Simulation summary

Compound & Space group & Case & Functional & Electronic density of states near the Fermi level (within about 0.4 eV) [states/eV per atom] \\
\hline
ordered AlAs$_{0.5}$Sb$_{0.5}$ & No. 166 & tin replacing antimony (Sn$_\text{Sb}$), sublattice concentration 1/13 & DFT (PBEsol) & 0.344 \\